Simulation summary

TiCrSn2O8 [Immm, #71] by SOGGA (remark: doubtful: the cell and its end members may not have kept one structure) -> enthalpy of mixing ΔH_mix from the Cmmm end members CrSnO4 and TiSnO4 20.37 meV/atom